At the HSE03 level, K₂Na₂HgAs₂ in R3̄m, rhombohedral shows a calculated smallest direct gap of 1.136 eV and a hole effective mass (harmonic mean over directions) of 1.090 m_0.